HSE06 (partly with r²SCAN force constants) + T-matrix and Boltzmann transport predicts that an As_{O} center in m-HfO2 (threefold O site, charge +5, As relaxed off the site, like an interstitial beside a vacancy, no free-carrier scattering, averaged over directions) (remark: the same calculation in r2SCAN missed its lab check on dopants that give free carriers; the defect's scattering is probably a little low; the host's anharmonic force constants fit less well than usual) has a threshold defect concentration (10% decrease in lattice thermal conductivity κ_lat, 300 K) of 1.5e+19 cm^-3 and a threshold defect concentration (50% decrease in lattice thermal conductivity κ_lat, 300 K) of 2.4e+20 cm^-3. PBEsol (partly with r²SCAN force constants) + T-matrix and Boltzmann transport predicts that an Ag_{Al} center in wurtzite AlN in P6_3mc (charge +1, 3 unpaired electrons, no free-carrier scattering, averaged over directions) (remark: the same calculation in r2SCAN missed its lab check on dopants that give free carriers; the defect's scattering is probably a little low; leaves out scattering by the defect's spin or reorientation; from a small supercell, whose images affect the defect strongly) has a threshold defect concentration (10% decrease in lattice thermal conductivity κ_lat, 300 K) of 2.2e+18 cm^-3 and a threshold defect concentration (50% decrease in lattice thermal conductivity κ_lat, 300 K) of 4.7e+19 cm^-3. r²SCAN + T-matrix and Boltzmann transport predicts that a Cl_{Sb} center in zinc-blende AlSb (neutral, Cl relaxed off the site, like an interstitial beside a vacancy) (remark: this method missed its lab check) has a threshold defect concentration (10% decrease in lattice thermal conductivity κ_lat, 300 K) of 1.8e+18 cm^-3 and a threshold defect concentration (50% decrease in lattice thermal conductivity κ_lat, 300 K) of 2.4e+19 cm^-3. r²SCAN + T-matrix and Boltzmann transport predicts that a Co_{i} center in 3C-SiC in F-43m (charge +1, 2 unpaired electrons, no free-carrier scattering) (remark: this method missed its lab check on dopants that give free carriers; the defect's scattering is probably a little low; leaves out scattering by the defect's spin or reorientation; may not be converged in the phonon mesh) has a threshold defect concentration (10% decrease in lattice thermal conductivity κ_lat, 300 K) of 2.3e+18 cm^-3 and a threshold defect concentration (50% decrease in lattice thermal conductivity κ_lat, 300 K) of 5.5e+19 cm^-3. HSE06 (partly with r²SCAN force constants) + T-matrix and Boltzmann transport gives a substitutional vanadium impurity at the Ga site in β-Ga2O3 (octahedral Ga site, charge +2, no free-carrier scattering, averaged over directions) (remark: the same calculation in r2SCAN missed its lab check on dopants that give free carriers; the defect's scattering is probably a little low; the change in the bonds probably reaches beyond the atoms calculated) a threshold defect concentration (10% decrease in lattice thermal conductivity κ_lat, 300 K) of 3.7e+19 cm^-3 and a threshold defect concentration (50% decrease in lattice thermal conductivity κ_lat, 300 K) of 6.5e+20 cm^-3. r²SCAN + T-matrix and Boltzmann transport predicts that Ga on Zn's site in ZnTe in F-43m (charge +1, no free-carrier scattering) (remark: this method missed its lab check on dopants that give free carriers; the defect's scattering is probably a little low) has a threshold defect concentration (10% decrease in lattice thermal conductivity κ_lat, 300 K) of 2.1e+20 cm^-3.